First-principles data

According to G0W0@r2SCAN, SrP8 (space group P-1) has an electrons' onset of fast impact ionisation by G0W0 of 4.52 eV, a calculated band gap by G0W0, as the ionisation rates use it of 1.46 eV, a holes' onset of fast impact ionisation by G0W0 of 4.3 eV and a lifetime of electrons 15 eV above the conduction bottom by G0W0 of 0.44 fs.

According to G0W0@r2SCAN, scheelite-type strontium molybdate has an electrons' onset of fast impact ionisation by G0W0 of 9.9 eV, a calculated band gap by G0W0, as the ionisation rates use it of 6.24 eV, a holes' onset of fast impact ionisation by G0W0 of 13.9 eV and a lifetime of electrons 15 eV above the conduction bottom by G0W0 of 1.36 fs.

According to G0W0@r2SCAN, AgMg2GaTe4 (space group I-42m) has an electrons' onset of fast impact ionisation by G0W0 of 6.19 eV, a calculated band gap by G0W0, as the ionisation rates use it of 2.57 eV, a holes' onset of fast impact ionisation by G0W0 of 5.8 eV and a lifetime of electrons 15 eV above the conduction bottom by G0W0 of 0.54 fs.

According to G0W0@r2SCAN, rhombohedral hafnium dichloride (space group R3m, no. 160) has an electrons' onset of fast impact ionisation by G0W0 of 3.2 eV, a calculated band gap by G0W0, as the ionisation rates use it of 1.55 eV, a holes' onset of fast impact ionisation by G0W0 of 6.7 eV and a lifetime of electrons 15 eV above the conduction bottom by G0W0 of 0.55 fs.